Calculated properties

r²SCAN run on N on O's site with added H near the interface of amorphous Al2O3 on β-Ga2O3(-201), 5.9 Å into the β-Ga2O3 from interface 1 (remark: one site in one model; its depth differs with its charge; not checked against measurements) finished: binding energy (positive if bound) relative to interstitial H 4.3 Å into the β-Ga2O3 (Fermi level at the VBM of β-Ga2O3) = 0.21 eV, binding energy (positive if bound) relative to interstitial H 4.3 Å into the β-Ga2O3 (Fermi level at mid-gap of β-Ga2O3) = 0.61 eV, binding energy (positive if bound) relative to interstitial H 4.3 Å into the β-Ga2O3 (Fermi level at the CBM of β-Ga2O3) = 0.61 eV